## cesium ozonide in P2$_{1}$/c, #14, (001) surface, 7.7-Å-thick slab
hybrid DFT (HSE06) results
remark: doubtful: this k-mesh is coarse for a metal
conduction band minimum below the vacuum level: 3.3 eV

## yttrium scandate in Pnma, #62, (001) surface, 8.1-Å-thick slab
TM results
conduction band minimum below the vacuum level: 2.4 eV

## CsAgTeS$_{3}$ in P2$_{1}$/c, #14, (001) surface, 4.1-Å-thick slab
DFT-PBEsol results
conduction band minimum below the vacuum level: 3.6 eV

## Sn$_{2}$PtS$_{5}$Se, neutral vacancy on the S sublattice (site 3 of 5) in a sheet, 27-atom supercell
EV93 results
remark: doubtful
conduction band minimum below the vacuum level: 4.1 eV

## vacancy-ordered double perovskite rubidium hexabromopalladate, (110) surface, 14.6-Å-thick slab
TASK results
conduction band minimum below the vacuum level: 5.6 eV

## Rb$_{2}$PBr$_{5}$, slab cut parallel to the (100) plane, ≈12-Å-thick layer, indices in the ordered crystal's lattice basis
DFT-PBEsol results
conduction band minimum below the vacuum level: 3.5 eV

## YHBrI in R3m, sheet, 2 layers
HSE06+D3 results
remark: doubtful
conduction band minimum below the vacuum level: 2.7 eV

## lithium orthoantimonate in P2/c, #13, (110) surface, 7.6-Å-thick slab
DFT (r2SCAN) results
conduction band minimum below the vacuum level: 2.8 eV

## KNaPH in P3m1, #156, (11-20) surface, 7.4-Å-thick slab
DFT (r2SCAN) results
conduction band minimum below the vacuum level: 1.9 eV

## potassium nitrite in P2$_{1}$/c, #14, (001) surface, 16.8-Å-thick slab
HSE12s results
conduction band minimum below the vacuum level: 1.6 eV

## YScCS in R3m, #160, (11-20) surface, 7.1-Å-thick slab
DFT (r2SCAN) results
conduction band minimum below the vacuum level: 2.6 eV

## Bi$_{2}$Sb$_{4}$S$_{3}$Te$_{6}$ in Cm, #8, 2D sheet, 1-layer slab
PBEsol+D3(BJ) results
conduction band minimum below the vacuum level: 4.4 eV

## KAsF6 in R-3m, (11-20) surface, 7.5 Å film
r2SCAN+D3(BJ)-ATM results
conduction band minimum below the vacuum level: 3.4 eV

## BaCaPb in P4/nmm, #129, (101) surface, 8.9-Å-thick slab
TASK results
conduction band minimum below the vacuum level: 3.1 eV

## KP<sub>3</sub>Zn<sub>4</sub> in R-3m, (11-20) facet, 10.0 Å thick film
DFT-PBEsol results
conduction band minimum below the vacuum level: 3.7 eV

## CaGeSeO$_{6}$ in P312, #149, (11-20) surface, 7.3-Å-thick slab
MS0 results
conduction band minimum below the vacuum level: 4.5 eV